Simulation summary

Within rev-vdW-DF2, the band of the antisymmetric N-H stretch of hydrogen-bonded NH2 bonded to Si (one mode per cell) at the reacting site after the step N-H* + MoCl5 → N-MoCl4* + HCl on β-Si3N4(0001) with 6.0 NH2 and 6.0 NH per nm² (1.5 nm² cell) (remark: such values missed their lab check in r2SCAN+rVV10; the product may have lower forms) is found to have a wave number (harmonic) of 3443 cm⁻¹.
A tin-for-silicon substitution neighboring a nitrogen-for-oxygen substitution in quartz (silica) in P3$_{2}$21, no. 154 (charge 0, C1 symmetry, local vibrational mode: the only one, mainly a stretch of Si-N, in a phonon gap) was studied in DFT-r2SCAN (remark: its lab check passed, but had no case like this), where its wave number within the harmonic approximation equals 944 cm⁻¹, its harmonic vibrational frequency with the defect's ¹⁴N replaced by ¹⁵N equals 922 cm⁻¹ and its harmonic vibrational frequency with silicon-30 substituted for silicon-28 at a site 1.72 Å from the defect's nitrogen atom equals 937 cm⁻¹.